DFT results

Within HSE06 on r2SCAN geometries, an O atom (bonded to 2 In and 1 Ga at 1.85 to 2.36 Å) in In-Ga-O in the amorphous phase (In:Ga at. ratio 1:5) (pristine, quenched model 8) (remark: such values missed their lab check; a learned potential made the glass) is found to have an electric quadrupole coupling constant C_Q of the O-17 nucleus of 4.81 MHz.

An O atom (bonded to 1 In and 3 Ga at 1.88 to 2.55 Å) in amorphous phase of In-Ga-Zn-O with 2:3:1 cation stoichiometry (pristine, quenched model 3) was studied in r2SCAN meta-GGA (remark: such values missed their lab check; a learned potential made the glass), where its electric quadrupole coupling constant C_Q of the O-17 nucleus equals 4.62 MHz and its asymmetry parameter η of the electric field gradient tensor equals 0.05.